Simulation summary

thorium sulfide (Th2S5) (space group No. 60), P_{S} defect, site 8d at 0.1 0.4 0.15 by r2SCAN with HSE06 band edges → (0/−1) CTL above the VBM 0.52 eV, (0/−1) CTL below the CBM 2.21 eV
Rb3Pr3P4S16 (space group No. 2), Pr_{i} defect, in the growth that favours it most by r2SCAN+rVV10 with HSE06 band edges (remark: further charges may be stable) → formation energy at the VBM for charge state -3 12.47 eV
EuMoO4F (space group P21/c), (100) surface, ending in O over half a plane of O, Mo, O and O by r2SCAN → Δz of surface O (positive away from the slab center) 0.02 Å
barium palladium telluride (BaPdTe) (space group No. 109), Br_{Te} defect by r2SCAN+rVV10 with HSE06 band edges → (+1/0) CTL above the VBM 1.07 eV, (+1/0) CTL below the CBM 0.01 eV
SrMo6Se4S4 (space group No. 1), (1 0 0) face, terminated by Se over Mo and, on the other side, terminated by Sr over S by r2SCAN → mean E_surf 0.58 J m-2, mean tensile surface stress averaged over in-plane directions -0.8 N/m
CuPdSbS3 (space group No. 19), H_{i} defect by r2SCAN with HSE06 band edges → (+1/−1) CTL above the VBM 1.00 eV, (+1/−1) CTL below the CBM 0.35 eV
rubidium mercury tin telluride (Rb2Hg2SnTe4) (space group No. 12), Nd_{Hg} defect, in the growth that favours it most by r2SCAN+rVV10 with HSE06 band edges → formation energy ΔEf with the Fermi level at the center of the bandgap 0.74 eV
bismuth indium selenide (BiIn2Se4) (space group No. 126), As_{Se} defect, in the growth that favours it most by r2SCAN+rVV10 with HSE06 band edges → formation energy at the VBM for charge state -1 1.70 eV